r2SCAN meta-GGA run on chromium monogermanide (CrGe) [P6/mmm, No. 191], (10-10) surface, 10.0 Å film finished: γ_surf = 1.88 J/m²
DFT-LDA run on CdK2O2 (010) [Pbcn, No. 60], 6.1 Å film finished: γ_surf = 0.86 J/m²
DFT (PBEsol) run on lithium oxide (Li2O) [P42/mnm, No. 136], (101) surface, 12.4 Å film finished: γ_surf = 0.87 J/m²
PET-OMAD-S (machine-learned potential) run on Pt2ScZn (110) [P4/mmm, No. 123], 4.7 Å film finished: γ_surf = 1.19 J/m²
DFT-LDA run on PSiTa (100) [P4/nmm, No. 129], 10.2 Å film (remark: doubtful: it includes the strain energy of another functional's geometry) finished: γ_surf = 2.28 J/m²
MACE-MPA-0 (machine-learned potential) run on Co3Ti4W (110) [P4/mmm, No. 123], 8.5 Å film finished: γ_surf = 2.06 J/m²
r²SCAN+rVV10 run on Sb2Ti8Zn (100) [C2/m, No. 12], 13.5 Å film finished: γ_surf = 1.58 J/m²
DFT-LDA run on calcium metavanadate (CaV2O6) [C2/c, No. 15], (001) surface, 11.1 Å film (remark: doubtful: it includes the strain energy of another functional's geometry) finished: γ_surf = 0.71 J/m²